crystal & case & functional & remark & core-level O 1s binding-energy shift (relative to its element's mean in the defect-free film) [eV] \\
\hline
low-density a-InGaZnO4 (ρ = 5.24 g/cm³) & O atom (neighbours Ga at 1.83 Å (which has 4 O), Ga at 1.83 Å (4 O), In at 2.28 Å (6 O)), quenched structure 7, no defects & r²SCAN ΔSCF & not checked against measurements; a learned potential made the glass & 0.10 \\